Relaxed structures from a DFT study of randomly placed Zn atoms on Co sites in CoSi2 (Fm-3m); 5.8 per 100 lattice sites, or 17% of the Co sites

They can include metastable forms, forms that only their symmetry keeps from distorting, and reference structures, such as a clean host or a free molecule. Many lattices were held, and may come from another functional. Learned potentials proposed many of the starting structures, and made any amorphous part.

A periodic cell (57 Co, 138 Si and 12 Zn atoms), relaxed in PBEsol with the lattice free:
207
Lattice="5.3961 -8.068 8.0447 -10.7825 -8.056 -2.6761 8.111 -8.075 -10.7446" pbc="T T T"
Si -1.202 -14.882 -12.188
Zn -2.635 -13.426 -10.772
Zn 5.417 -10.737 -10.755
Co 0.045 -16.14 -10.746
Co 2.736 -13.438 -10.748
Si 1.289 -17.589 -9.5
Si 1.312 -14.697 -9.505
Si -1.299 -17.525 -9.432
Si -3.931 -14.867 -9.381
Si -1.235 -14.878 -9.385
Si 4.065 -14.66 -9.394
Si 1.376 -12.062 -9.421
Si -1.232 -11.983 -9.361
Si 3.882 -9.409 -9.435
Si 6.94 -9.442 -9.426
Si 4.002 -12.128 -9.332
Co 0.035 -18.85 -8.071
Zn 2.714 -16.141 -8.051
Zn -5.384 -13.437 -8.053
Co 0.015 -13.428 -8.074
Co 5.415 -13.446 -8.067
Co 8.117 -10.772 -8.062
Co -2.659 -10.734 -8.052
Co 2.716 -10.739 -8.068
Zn 5.401 -8.088 -8.091
Co -2.65 -16.16 -8.047
Si 1.382 -20.233 -6.757
Si -1.359 -17.603 -6.788
Si -1.293 -14.784 -6.83
Si -1.222 -11.981 -6.787
Si 1.389 -17.666 -6.736
Si -3.965 -14.88 -6.728
Si 6.792 -14.804 -6.691
Si 1.401 -14.613 -6.723
Si 4.074 -12.097 -6.71
Si 6.775 -12.136 -6.701
Si 9.461 -12.146 -6.733
Si 1.401 -12.041 -6.722
Si -4.031 -11.901 -6.712
Si 3.973 -9.497 -6.653
Si 6.836 -9.537 -6.666
Si -1.334 -9.357 -6.733
Si 1.336 -9.389 -6.742
Si 3.874 -6.74 -6.744
Si 4.171 -17.574 -6.616
Si 4.174 -14.708 -6.617
Si -6.86 -11.986 -6.601
Co 2.727 -18.835 -5.374
Zn 0.068 -16.141 -5.377
Co 5.414 -16.132 -5.38
Co 8.109 -13.458 -5.385
Co 2.731 -13.433 -5.378
Co 5.406 -10.754 -5.379
Co -5.402 -10.74 -5.368
Co 0.035 -10.728 -5.378
Co -2.694 -8.053 -5.365
Co 2.703 -8.074 -5.371
Zn -2.668 -13.408 -5.339
Si 1.295 -20.107 -4.142
Si 4.185 -20.074 -4.136
Si 9.373 -17.388 -4.131
Si 9.456 -14.789 -4.085
Si 12.16 -14.792 -4.097
Si 1.424 -12.071 -4.056
Si 6.766 -12.146 -4.061
Si 9.457 -12.147 -4.066
Si 3.971 -9.516 -4.104
Si 6.811 -9.531 -4.085
Si -4.14 -9.285 -4.132
Si -1.264 -9.303 -4.147
Si -4.043 -6.683 -4.051
Si -1.366 -6.679 -4.051
Si 6.774 -20.154 -4.042
Si -1.348 -17.559 -3.956
Si 6.751 -17.472 -4.04
Si 4.094 -17.444 -4.009
Si 4.097 -14.794 -4.012
Si 6.758 -14.79 -4.042
Si -6.797 -12.062 -3.989
Si -4.243 -12.08 -3.997
Si -1.134 -12.058 -4.032
Si 4.086 -12.121 -4.04
Si -9.409 -9.401 -4.026
Si -6.779 -9.39 -4.022
Si 1.358 -9.394 -4.043
Si 1.3 -6.707 -4.034
Si 3.862 -6.722 -3.998
Si 1.312 -4.018 -3.999
Si 1.488 -17.541 -3.933
Si -4.052 -14.787 -3.85
Si -1.288 -14.817 -3.862
Si 1.494 -14.695 -3.933
Co 0.039 -18.821 -2.693
Co 5.423 -18.812 -2.706
Co -2.67 -16.143 -2.677
Co 2.722 -16.121 -2.683
Co 8.096 -16.125 -2.71
Co -5.407 -13.451 -2.661
Co 10.796 -13.463 -2.712
Co 0.031 -13.442 -2.68
Co 5.417 -13.442 -2.696
Co -8.096 -10.75 -2.678
Zn -2.702 -10.767 -2.714
Co 2.715 -10.752 -2.673
Co 8.12 -10.767 -2.694
Co -5.388 -8.055 -2.695
Co -0.009 -8.053 -2.693
Zn 5.372 -8.095 -2.657
Co -10.769 -8.05 -2.677
Co -2.698 -5.357 -2.673
Co 2.681 -5.372 -2.676
Si 12.165 -14.783 -1.536
Si 9.344 -14.701 -1.466
Si 1.402 -19.999 -1.367
Si 6.711 -17.456 -1.357
Si 4.075 -17.44 -1.36
Si 6.721 -14.811 -1.363
Si 1.446 -12.177 -1.407
Si 4.015 -12.2 -1.416
Si 6.83 -12.198 -1.442
Si 9.467 -12.119 -1.385
Si -6.771 -9.41 -1.374
Si -4.215 -9.415 -1.367
Si -1.277 -9.349 -1.425
Si 1.404 -9.329 -1.421
Si -6.73 -6.711 -1.373
Si -4.117 -6.635 -1.441
Si -1.284 -6.627 -1.423
Si -4.114 -4.061 -1.418
Si -1.268 -4.069 -1.413
Si -1.297 -17.463 -1.304
Si 1.376 -17.416 -1.322
Si -4.047 -14.803 -1.279
Si -1.329 -14.822 -1.277
Si 1.38 -14.809 -1.308
Si 4.067 -14.794 -1.343
Si -1.343 -12.268 -1.313
Si -6.787 -12.1 -1.328
Si 6.889 -9.462 -1.331
Si -9.393 -9.432 -1.349
Si 3.918 -9.443 -1.289
Si 1.333 -6.692 -1.331
Si 1.342 -4.016 -1.33
Si -4.14 -12.204 -1.239
Si 3.926 -6.627 -1.236
Co 0.019 -16.124 0.008
Co 5.4 -16.117 -0.014
Co -2.696 -13.454 0.011
Co 2.71 -13.437 0.003
Co 8.099 -13.436 -0.015
Co -5.389 -10.766 -0.007
Zn 0.013 -10.769 0.014
Zn 5.423 -10.784 0.023
Zn -2.702 -8.071 0.011
Co 2.687 -8.068 0.007
Co -0.014 -5.377 0.001
Si 9.365 -11.997 1.244
Si -1.35 -17.431 1.347
Si 1.363 -17.419 1.321
Si 1.353 -14.787 1.343
Si 4.047 -14.799 1.33
Si 6.694 -14.799 1.332
Si -6.738 -12.146 1.337
Si 1.372 -4.044 1.344
Si -4.042 -14.809 1.362
Si -1.338 -14.813 1.361
Si -4.065 -12.16 1.368
Si -1.431 -12.206 1.447
Si 1.42 -12.193 1.427
Si 3.994 -12.178 1.42
Si 6.811 -12.199 1.436
Si -4.065 -9.58 1.368
Si 1.419 -9.328 1.431
Si 3.996 -9.344 1.428
Si -1.248 -6.651 1.433
Si 1.363 -6.697 1.352
Si 4.039 -6.719 1.388
Si -1.27 -4.09 1.411
Si -1.325 -9.421 1.521
Si 6.832 -9.346 1.452
Co -2.687 -16.127 2.683
Co -5.386 -13.461 2.675
Co 0.004 -13.434 2.683
Co 5.392 -13.439 2.682
Co -2.693 -10.764 2.693
Co 2.698 -10.757 2.667
Co 8.104 -10.764 2.678
Co 0.008 -8.065 2.692
Co 5.402 -8.087 2.683
Co 2.694 -5.39 2.687
Si -4.028 -14.789 3.989
Si -1.348 -14.777 4.011
Si -4.04 -12.142 4.008
Si 1.349 -12.079 4.025
Si 4.044 -12.085 4.021
Si 1.362 -9.412 4.027
Si 4.051 -9.412 4.024
Si 1.36 -6.722 4.031
Si 4.042 -6.74 4.014
Si -1.33 -12.104 4.052
Si -1.321 -9.405 4.079
Si 6.743 -9.418 4.05
Co -2.689 -13.439 5.366
Co 5.391 -10.75 5.368
Co 0.01 -10.745 5.37
Co 2.7 -8.077 5.363
Si 4.138 -9.326 6.607

A periodic cell (57 Co, 138 Si and 12 Zn atoms), relaxed in PBEsol with the lattice free:
207
Lattice="8.0608 8.0474 -5.3842 -10.7556 8.0564 -2.6904 -0.0048 8.0534 13.4622" pbc="T T T"
Si -4.121 14.688 -6.638
Si -1.283 14.699 -6.634
Co -0.014 10.731 -5.395
Co -2.698 13.415 -5.401
Si -1.351 9.4 -4.063
Si 1.312 9.392 -4.062
Si -1.36 12.082 -4.054
Si 1.303 12.074 -4.074
Si 1.306 14.759 -4.054
Si 4.008 6.688 -4.028
Si 3.926 9.305 -3.951
Si -4.015 9.401 -4.04
Si -6.626 9.488 -3.959
Si -6.713 12.108 -4.042
Si -4.04 12.089 -4.026
Si 3.921 12.101 -3.986
Si -4.036 14.75 -4.016
Si -1.366 14.758 -4.031
Si 6.71 9.382 -3.872
Co 2.692 5.368 -2.698
Co 5.373 8.049 -2.696
Co -5.388 8.057 -2.698
Co -0.003 8.06 -2.685
Co -8.059 10.738 -2.7
Co -2.695 10.75 -2.692
Co 2.669 10.728 -2.692
Co -5.378 13.426 -2.704
Co -0.014 13.422 -2.705
Co -2.695 16.091 -2.695
Si -1.351 9.411 -1.515
Si -4.145 9.498 -1.452
Si -1.446 12.191 -1.459
Si 1.405 12.161 -1.476
Si -4.108 4.082 -1.43
Si -1.277 4.088 -1.426
Si 1.38 4.061 -1.365
Si -4.13 6.65 -1.444
Si -1.268 6.649 -1.444
Si 1.374 6.694 -1.389
Si 4.048 6.692 -1.361
Si 1.436 9.308 -1.443
Si -6.702 12.081 -1.372
Si -4.067 12.112 -1.352
Si -4.036 14.761 -1.364
Si -1.363 14.78 -1.378
Si 1.297 14.789 -1.403
Si -1.366 17.427 -1.364
Si -6.729 6.717 -1.332
Si 6.729 9.349 -1.304
Si -6.726 9.396 -1.324
Si 4.059 9.377 -1.339
Si -9.31 9.467 -1.259
Si 4.021 12.024 -1.33
Si -4.013 17.407 -1.341
Zn -0.008 0.016 0.01
Zn -2.701 2.669 0.003
Co -5.375 5.361 -0.013
Co 0.006 5.363 -0.014
Co -8.072 8.048 -0.001
Co 2.706 8.041 -0.022
Zn -2.737 8.064 -0.044
Co -5.382 10.743 -0.011
Co 5.388 10.72 -0.001
Zn 0 10.766 -0.005
Co -8.052 13.41 -0.026
Co -2.699 13.433 -0.007
Co 2.673 13.402 -0.005
Co -5.365 16.096 -0.005
Co -0.017 16.114 -0.021
Co -2.688 18.786 0.01
Si 1.463 6.609 1.215
Si -9.307 11.96 1.244
Si -6.613 14.676 1.241
Si 1.315 14.79 1.171
Si -1.44 14.86 1.247
Si 1.374 4.012 1.311
Si -1.381 6.567 1.27
Si 4.081 6.697 1.311
Si -6.756 9.4 1.329
Si 1.528 9.379 1.308
Si 4.093 9.359 1.324
Si 4.063 12.018 1.345
Si -6.707 12.057 1.346
Si -4.097 12.12 1.33
Si -1.515 12.14 1.349
Si -4.041 14.766 1.349
Si -4.009 17.432 1.332
Si -1.363 17.457 1.334
Si 1.236 17.535 1.257
Si -1.26 4.044 1.379
Si -4.147 6.652 1.377
Si -9.414 9.359 1.376
Si -4.155 9.489 1.392
Si -1.467 9.477 1.381
Si 6.646 11.942 1.445
Si 1.492 12.079 1.38
Si 4.011 14.589 1.376
Si -1.347 20.102 1.369
Co 0.013 2.673 2.683
Co -2.707 5.34 2.663
Zn -0.019 8.045 2.66
Co -5.381 8.066 2.679
Co -8.077 10.743 2.689
Co 2.701 10.714 2.714
Co -2.714 10.773 2.716
Co -5.398 13.434 2.696
Co 5.386 13.397 2.7
Zn 0.001 13.452 2.702
Co -2.681 16.093 2.697
Zn 2.669 16.096 2.704
Co -5.371 18.775 2.709
Co 0.004 18.772 2.707
Co -2.693 21.466 2.723
Si -4.148 6.629 3.948
Si -1.416 3.898 3.968
Si -1.452 6.61 3.996
Si 1.443 6.621 3.954
Si -6.757 9.405 4.009
Si -4.161 9.494 3.969
Si 4.166 9.456 3.956
Si -6.717 12.066 4.029
Si -4.048 14.756 4.042
Si -4.091 17.356 3.967
Si -1.297 17.389 3.967
Si -1.276 20.146 3.985
Si -4.116 20.175 3.993
Si -1.379 9.54 4.081
Si 1.35 9.52 4.068
Si -9.312 11.966 4.144
Si -4.081 12.128 4.059
Si -1.442 12.087 4.149
Si 1.433 12.05 4.136
Si 4.06 12.068 4.072
Si 6.736 12.052 4.063
Si -6.636 14.682 4.117
Si 4.111 14.675 4.137
Si -1.449 14.828 4.142
Si 6.724 14.753 4.068
Si -6.665 17.537 4.115
Si 1.279 17.532 4.137
Si 1.342 14.775 4.236
Zn 0.014 5.318 5.392
Zn 2.729 8.049 5.378
Zn -2.741 8.056 5.411
Co -5.395 10.743 5.392
Co -0.008 10.769 5.39
Co -8.065 13.419 5.404
Co -2.709 13.442 5.403
Co 2.691 13.423 5.403
Co -5.4 16.115 5.4
Co -0.02 16.109 5.395
Co 5.362 16.1 5.38
Zn -2.704 18.771 5.393
Co 2.686 18.78 5.395
Co -0.023 21.47 5.39
Si -4.047 12.135 6.741
Si -9.473 14.688 6.705
Si -6.646 14.69 6.695
Si 6.624 14.691 6.677
Si -4.026 14.761 6.749
Si 3.932 17.358 6.684
Si -6.669 17.54 6.691
Si 1.327 20.122 6.73
Si -1.282 9.5 6.822
Si 1.311 9.496 6.792
Si -4.068 9.579 6.755
Si -6.72 12.085 6.752
Si -1.358 12.132 6.771
Si 1.337 12.125 6.781
Si 4.021 12.094 6.751
Si 4 14.749 6.774
Si -1.354 14.755 6.77
Si 1.33 14.768 6.797
Si -4.098 17.371 6.817
Si -1.29 17.372 6.813
Si 1.332 17.449 6.759
Si -4.115 20.179 6.806
Si -1.291 20.173 6.804
Si -1.336 6.706 6.886
Si 1.379 6.705 6.866
Co 0.019 8.066 8.077
Co -2.699 10.746 8.079
Co 2.687 10.745 8.087
Co -5.387 13.431 8.09
Co -0.011 13.434 8.099
Co 5.377 13.423 8.085
Zn -8.06 16.11 8.095
Co -2.697 16.11 8.081
Co 2.681 16.105 8.092
Co -5.378 18.792 8.079
Si -1.349 9.406 9.411
Si 1.285 9.487 9.371
Si -6.701 12.084 9.43
Si -4.033 12.113 9.415
Si -1.35 12.1 9.411
Si 1.338 12.116 9.432
Si 4.011 12.102 9.437
Si -9.416 14.646 9.447
Si -4.016 14.772 9.405
Si -1.353 14.772 9.412
Si 1.337 14.766 9.43
Si -3.967 9.487 9.499
Si -6.634 14.686 9.513
Co -0.006 10.736 10.775
Co -2.694 13.427 10.784
Si -1.37 9.397 11.969
Si 1.36 9.548 12.12

A periodic cell (57 Co, 138 Si and 12 Zn atoms), relaxed in PBEsol with the lattice free:
207
Lattice="10.7432 -2.6765 8.0742 2.6926 13.4279 0.0063 -5.3629 2.6874 13.4492" pbc="T T T"
Si 1.401 9.394 1.348
Si 1.427 1.253 1.435
Si 1.358 4.193 1.366
Si 1.381 6.753 1.354
Si 4.126 11.977 1.454
Co 2.701 -0.02 2.711
Zn 0.006 2.683 2.712
Co 2.698 5.38 2.701
Co 5.375 8.06 2.706
Co 2.703 10.741 2.694
Si 1.377 6.743 4.023
Si 4.05 6.722 4.038
Si 6.716 6.728 4.025
Si 1.394 9.4 4.017
Si 4.053 9.398 4.04
Si 6.719 9.407 4.034
Si -1.418 1.25 4.125
Si 1.445 1.253 4.147
Si 4.053 1.343 4.063
Si 4.053 4.031 4.063
Si 1.448 4.112 4.132
Si 1.391 12.064 4.05
Si 4.044 12.053 4.061
Si 6.739 12.076 4.06
Co 5.373 0.006 5.377
Co 2.688 2.685 5.376
Co 0.025 5.366 5.381
Co 5.378 5.374 5.384
Co 2.697 8.061 5.376
Co 8.06 8.071 5.377
Co 0.018 10.749 5.384
Co 5.38 10.746 5.375
Co 2.696 13.434 5.372
Si 6.619 3.937 6.615
Si 1.451 6.628 6.629
Si 6.643 6.8 6.594
Si 9.481 6.83 6.622
Si 1.445 9.482 6.621
Si 6.689 -1.329 6.7
Si -1.332 1.345 6.716
Si 1.341 1.345 6.713
Si 4.029 1.343 6.706
Si 6.699 1.319 6.706
Si 9.372 1.344 6.73
Si 9.481 3.938 6.655
Si -1.311 3.998 6.731
Si 1.35 4 6.744
Si 4.01 4.03 6.694
Si -1.35 6.625 6.659
Si 4.033 6.711 6.692
Si 4.058 9.406 6.676
Si 6.728 9.439 6.662
Si 9.378 9.44 6.685
Si 1.357 12.116 6.686
Si 4.048 12.094 6.674
Si 6.717 12.1 6.679
Zn 8.081 5.369 8.03
Co 2.689 0.004 8.052
Co 8.053 -0.001 8.064
Co -0.001 2.679 8.07
Co 5.368 2.686 8.057
Co 10.743 2.692 8.083
Co 2.687 5.373 8.077
Zn 0.034 8.044 8.057
Co 5.382 8.065 8.052
Co 10.751 8.079 8.068
Co 2.695 10.745 8.063
Co 8.063 10.764 8.057
Co 0.002 13.439 8.069
Si 6.723 9.445 9.238
Si 4.054 12.099 9.249
Si -1.422 1.429 9.318
Si 1.412 1.424 9.315
Si 9.318 1.399 9.334
Si 3.924 3.931 9.307
Si 3.961 6.772 9.32
Si 6.662 6.769 9.327
Si 4.002 9.352 9.331
Si 9.484 9.513 9.314
Si 1.333 12.108 9.261
Si -1.426 12.194 9.347
Si 6.809 12.186 9.314
Si 6.692 -1.324 9.404
Si 9.247 -1.337 9.419
Si 4.034 1.342 9.383
Si 6.693 1.307 9.386
Si 6.73 3.866 9.375
Si -1.332 4.028 9.393
Si 1.311 4.028 9.405
Si 9.574 6.723 9.4
Si -1.452 9.39 9.422
Si 1.47 9.395 9.423
Si 9.508 3.975 9.491
Si -1.391 6.631 9.464
Si 1.412 6.627 9.502
Si 12.041 9.309 9.508
Co 5.362 0.002 10.757
Co -2.665 2.679 10.758
Co 2.663 2.677 10.753
Co 8.08 2.681 10.758
Zn 5.367 5.342 10.761
Co 0 5.382 10.764
Co 10.758 5.391 10.761
Co -2.68 8.05 10.767
Co 2.714 8.067 10.768
Zn 8.073 8.093 10.769
Co 10.747 10.74 10.765
Zn 0.005 10.756 10.781
Zn 5.394 10.76 10.77
Zn 2.699 13.423 10.77
Si -4.021 4.021 11.95
Si 6.784 1.246 12.015
Si 3.964 1.28 12.018
Si -1.256 3.974 12.025
Si -1.272 14.702 12.023
Si 1.312 4.05 12.116
Si 3.856 4.015 12.097
Si 6.897 4.022 12.117
Si 9.474 4.036 12.107
Si 1.341 6.705 12.131
Si -1.253 6.779 12.055
Si 9.408 12.09 12.114
Si -1.396 1.417 12.203
Si 1.391 1.439 12.206
Si 9.363 1.423 12.2
Si 6.722 6.718 12.246
Si 9.534 6.659 12.187
Si 3.958 6.777 12.178
Si -1.421 9.342 12.217
Si 1.41 9.324 12.218
Si 3.983 9.352 12.207
Si 9.517 9.493 12.21
Si -1.431 12.155 12.205
Si 6.817 12.166 12.211
Si 6.718 9.428 12.296
Si 1.342 12.085 12.292
Si 4.054 12.094 12.292
Co 8.065 0.01 13.436
Co -0.011 2.699 13.463
Zn 5.376 2.686 13.451
Zn -2.665 5.377 13.46
Co 2.689 5.379 13.461
Co 8.095 5.395 13.475
Co -0.001 8.061 13.457
Co 5.375 8.053 13.483
Co -2.67 10.749 13.457
Co 2.698 10.747 13.479
Co 8.071 10.749 13.468
Co 0.005 13.434 13.461
Co 5.385 13.449 13.466
Si 1.322 1.348 14.836
Si 1.322 4.034 14.812
Si 3.88 4.033 14.827
Si 6.841 4.047 14.822
Si 1.342 6.725 14.818
Si 3.94 6.81 14.77
Si 6.782 6.809 14.8
Si 9.377 6.82 14.757
Si -1.317 9.431 14.835
Si 1.342 9.409 14.837
Si 9.415 9.429 14.813
Si -1.321 12.061 14.831
Si 6.723 12.08 14.839
Si 9.412 12.085 14.799
Si 1.382 14.744 14.838
Si 6.809 1.247 14.87
Si 3.944 1.258 14.892
Si -1.24 3.95 14.906
Si -1.24 6.808 14.897
Si 4.035 9.436 14.856
Si 6.723 9.438 14.868
Si 1.36 12.088 14.871
Si 4.044 12.1 14.867
Co 5.379 0.016 16.13
Co 2.684 2.689 16.15
Co 8.066 2.694 16.133
Co 0.001 5.379 16.142
Co 2.683 8.071 16.148
Zn 5.356 5.385 16.175
Co 8.07 8.071 16.18
Co 5.382 10.756 16.16
Co 2.702 13.432 16.162
Si 1.335 1.344 17.49
Si 4.023 1.326 17.485
Si 6.711 1.332 17.463
Si 1.321 4.033 17.492
Si 1.328 6.721 17.466
Si 4.022 9.438 17.471
Si 6.69 9.442 17.512
Si 4.037 12.105 17.494
Si 6.715 12.102 17.471
Si 9.384 12.115 17.472
Si 3.933 3.941 17.578
Si 6.77 3.957 17.554
Si 3.93 6.827 17.558
Si 6.749 6.812 17.584
Co 5.377 2.689 18.836
Co 2.694 5.379 18.827
Co 5.364 8.067 18.847
Co 8.066 10.762 18.845
Co 5.385 13.437 18.832
Si 3.93 1.415 20.082
Si 6.633 4.121 20.117
Si 6.633 12.021 20.08
Si 6.721 6.753 20.212
Si 6.723 9.396 20.182
Zn 8.065 13.42 21.524
